- tetragonal ordered In₀.₅Ga₀.₅ in P4/mmm, tetragonal: PBEsol (remark: without LO-TO splitting) top optical phonon 133 cm-1
- rhombohedral Pd₅In in R32, rhombohedral: PET-OMat-S (machine-learned potential) (remark: without LO-TO splitting) top optical phonon 189 cm-1
- MgAu2AgAl2 in P-3m1: SevenNet-l3i5 (machine-learned potential) (remark: without LO-TO splitting) top optical phonon 225 cm-1
- rhombohedral CsSnF₃ in R3c, rhombohedral: PBEsol (remark: without LO-TO splitting) top optical phonon 450 cm-1
- AgGa7 in Fm-3m: HSE06 (remark: without LO-TO splitting) top optical phonon 161 cm-1
- tetragonal YVIr₂Al in I4̄m2, tetragonal: MACE-MPA-0 (machine-learned potential) (remark: without LO-TO splitting) top optical phonon 280 cm-1
- PbHg3SeTe3 in R3m: vdW-DF3-opt1 (remark: without LO-TO splitting) top optical phonon 147 cm-1
- V6Sn2O in P-3m1: MACE-MPA-0 (machine-learned potential) (remark: doubtful: it relaxed to a cell whose proportions differ from the given one's by over 8%; without LO-TO splitting) top optical phonon 548 cm-1
- monoclinic ordered Na₀.₅Rb₀.₅BiTe₂ in C2, monoclinic: r2SCAN (remark: without LO-TO splitting) top optical phonon 138 cm-1
- NiAgAl4 in P4/mmm: LDA (remark: without LO-TO splitting) top optical phonon 328 cm-1
- tetragonal MgZn₂S₂Se in I4̄m2, tetragonal: PBEsol (remark: without LO-TO splitting) top optical phonon 363 cm-1
- tetragonal Ti₃Co₂Ga in P4/mmm, tetragonal: PBEsol (remark: without LO-TO splitting) top optical phonon 286 cm-1